Computed values

r²SCAN+rVV10 predicts that the reaction O-SiCl3* + H2O2 → O-SiCl2(OOH)* + HCl (co-reactant's ligand exchange; following O-H* + SiCl4 → O-SiCl3* + HCl; the grafted Si is bonded to one O of the surface) on (101) surface of α-cristobalite SiO2 with 4.9 Q³ silanols per nm² (cell area 1.63 nm²) has a highest occupied level of the slab (before the step, relative to vacuum) of -8.24 eV, a lowest unoccupied level of the slab (before the step, relative to vacuum) of -1.61 eV and a change in the cell's outward dipole (at the transition state, from the surface before the step) of -0.17 e Å.
r²SCAN+rVV10 gives the etch step (*N)2(*NH)SiH + HF(g) + HF(g) → (*N)2(*NH)SiF + HF(g) + H2(g) (HF replacing H, with a second HF as the proton's relay) on β-phase Si3N4(0001) with 6.0 Si-H and 6.0 NH per square nanometre (cell area 1.50 nm²) a highest occupied level of the slab (before the step, relative to vacuum) of -5.15 eV, a lowest unoccupied level of the slab (before the step, relative to vacuum) of -0.64 eV and a change in the cell's outward dipole (at the transition state, from the surface before the step) of -0.32 e Å.
r²SCAN+rVV10 gives the etch step *Al + *OH + HCl(g) + H2O(g) → *Al-Cl + H2O(g) + H2O(g) (HCl turning OH into H2O, with H2O as the proton's relay) on hydroxylated α-Al2O3(1-102) with 4.1 μ1-OH and 4.1 μ-OH per nm² (cell area 1.22 nm²) (remark: the path is probably at a poor site) a highest occupied level of the slab (after the step, with any gaseous product gone, relative to vacuum) of -6.81 eV, a lowest unoccupied level of the slab (after the step, with any gaseous product gone, relative to vacuum) of -1.87 eV and a change in the cell's outward dipole (after the step, with any gaseous product gone, from the surface before the step) of -0.36 e Å.